DFT results

Crystal & Symmetry & System & Functional & Remark & CBM depth below vacuum [eV] \\
\hline
SnGe3Se3Te & Cm & (010) surface, 10.1 Å film & r²SCAN & - & 4.0 \\
Cd₂HgTe₃(010) surface & Imm2 & t_film = 20.7 Å & HSE06 & - & 4.2 \\
BaMnF₄(010) surface & Cmc2₁ & t_film = 15.1 Å & r2SCAN+rVV10 & not the ground state & 1.7 \\
InGaSTe & P3̄m1 & two-dimensional crystal, 3 ML & HSE06+D3 & doubtful & 4.8 \\
orthorhombic perovskite YScO₃(001) surface & - & t_film = 5.4 Å & TM & - & 2.7 \\
Sn₂InSbTe₅ & P2₁ & two-dimensional crystal, 2 ML & HISS+SOC & - & 3.7 \\
LaRhPF(100) surface & P4/nmm & t_film = 9.7 Å & PBEsol & - & 3.7 \\
Bi₃SbTe₆(010) surface & P2₁/m & t_film = 8.6 Å & BEEF-vdW & - & 4.2 \\